- Re (0001) deposited on AlInN2 (010) [wurtzite (10-10)]: r2SCAN+rVV10 shortest film–substrate distance 1.95 Å, interfacial dipole shift 1.08 eV
- monolayer α-In2Se3 (tetrahedral In down) on TiS2: r2SCAN+rVV10 with HSE06 band edges (remark: this method failed a lab check: a barrier's change between two contacts, against spectra) Schottky barrier to the conduction band 1.316 eV, Schottky barrier to the valence band 0.221 eV
- TeO2 (100)/AlF3 (01-12): r2SCAN+rVV10 with HSE06 band edges E_v(TeO2) - E_v(AlF3) 5.23 eV, E_c(TeO2) - E_c(AlF3) -1.39 eV
- Co2MnSi (110)/Sc2Te3 (001) interface: r2SCAN+rVV10 with HSE06 band edges (remark: this method failed a lab check: a barrier's change between two metals on one substrate) Schottky barrier to the conduction band 0.11 eV, Schottky barrier to the valence band 0.22 eV